crystal  symmetry  theory  remark  ΔH_mix relative to BaO (F-43m) and BaS (F-43m) [meV atom⁻¹]
Ba2SO  #115  RPA@r²SCAN  doubtful: it includes the strain energy of another functional's geometry  48.66